{"formula": "tetragonal K2HfTaO6", "sg": "P4/mmm", "xc": "MACE-MPA-0 (machine-learned potential)", "remark": "without LO-TO splitting", "highest Γ-point phonon frequency [cm^-1]": 730}
{"formula": "orthorhombic Cd2PtSn", "sg": "Cmc2_1", "case": "uniaxially strained by -0.5% along [001]", "xc": "PET-OMat-S (machine-learned potential)", "atomic volume [Å^3/atom]": 21.6}
{"formula": "tetragonal Ru6CoNi3", "sg": "P4mm", "xc": "SevenNet-l3i5 (machine-learned potential)", "formation enthalpy [eV per atom]": 0.16}
{"formula": "cubic Mg2Sc6O", "sg": "Fm-3m", "case": "-2.4% isotropic strain within the (001) plane", "xc": "AM05", "electronic density of states near the Fermi level (within about 0.2 eV) [states/eV per atom]": 1.132}
{"formula": "orthorhombic LaNiO3", "sg": "Imma", "case": "-3% isotropic strain within the (001) plane", "xc": "DFT-r2SCAN", "electronic density of states near the Fermi level (within about 0.2 eV) [states/eV per atom]": 0.259, "strain energy [meV per atom]": 21.33, "direction-averaged in-plane stress σ_ip (positive for tension) [GPa]": -10.49}
{"formula": "Sr6AsP2At3", "sg": "C2/m", "case": "-2% uniaxial strain along [100]", "xc": "DFT-PBEsol", "hole eff. mass (directional harmonic avg.) [m_e]": 0.581, "strain energy [meV per atom]": 2.176, "stress along the uniaxial loading direction (positive for tension) [GPa]": -0.956}
{"formula": "orthorhombic Hf2NbSb", "sg": "Ama2", "xc": "DFT-PBEsol", "formation enthalpy [eV per atom]": -0.29}
{"formula": "Ba4Ge", "sg": "I4/m", "xc": "r2SCAN+SOC", "electronic density of states near the Fermi level (within about 0.2 eV) [states/eV per atom]": 0.916}